Calculations on 2H-CuAlO2 [P63/mmc] (+2.4% uniaxial strain along [11-20], other dimensions held) with GW (G₀W₀@PBEsol) yield a calculated min. direct gap of 3.184 eV. Calculations on SnPu₃ [P4mm] (+1.5% biaxial strain in the (100) plane) with MACE-MPA-0 (machine-learned potential) (remark: doubtful) yield a strain energy of 2.674 meV atom⁻¹ and an average in-plane normal stress (+ tensile, − compressive) of 1.078 GPa.